Calculated properties

We ran HSE06 ΔSCF on r2SCAN+rVV10 geometries on a surface Zr atom (bonded to 6 O, and to Cl of the adsorbate; 1.6 Å below the adsorbate-free surface's top heavy atom; one of 2 alike) beside intact adsorbed Cl2 on hydroxylated monoclinic ZrO₂(-111) surface (4.5 bridging OH/nm²) (surface concentration Γ = 0.75 nm⁻²) (remark: its lab check passed, but had no case like this; its calibration, in a metal, may not carry over; at best metastable, as a reacted form is lower; a bond of the surface opens; less sure for a transition metal in a compound) and found that its BE(Zr 3d5/2) relative to E_vac of the surface prior to adsorption (single-line experimental calibration) is 185.88 eV.